Computed values

formula, space group, case, theory, remark, result
reaction SiIOCH(CH₂N(CH₃)₂)(CH₃)* → dmap* + SiI* on Ni/Si-terminated NiSi(010) (axes b < a < c), -, dmap: 1-dimethylamino-2-propoxide, optB88-vdW//rev-vdW-DF2, the same calculation in rev-vdW-DF2 missed its lab check; the saddle has no imaginary mode on a rigid slab, energy barrier for the surface reaction from the adsorbed initial state 0.11 eV
o-HfO₂, Pca2₁, "strontium-on-hafnium substitution, overall spin moment 1 μB when the defect charge is -1, 0 μB when it is -2", HISS, one charge is never the lowest (negative U); such values missed their lab check, "classical (Franck-Condon) emission energy for radiative electron capture at charge -1 3.66 eV; vertical photoionization energy for electron emission from charge state -2 6.83 eV; vertical optical emission energy, defect to valence band, charge -2 before capture 0.14 eV; vertical photoionization energy for hole emission from charge state -1 3.31 eV"
Y at the Σ5 symmetric tilt grain boundary on the (310) plane with [001] tilt axis in fcc Cu, -, solute concentration at the boundary of 1 atom/0.81 nm², DFT (r2SCAN), only its sign was checked against measurements, "change in ideal work of separation per segregant atom, Rice-Wang thermodynamic model, segregant remaining at its as-fractured site (negative if embrittling) 0.27 eV; W_sep(segregated) − W_sep(clean), as-cleaved solute position 0.05 J/m^2"
In on Hf's site near the interface of amorphous HfO2 on amorphous In3GaZn2O8, -, "2.1 Å into the amorphous HfO2 from interface 1, at a site bonded to 8 O", HISS, one site in one model; a metastable level in HSE06; the same calculation in HSE06 missed its lab check, thermodynamic transition level ε(0/-1) relative to the valence band maximum of amorphous In₃GaZn₂O₈ 1.22 eV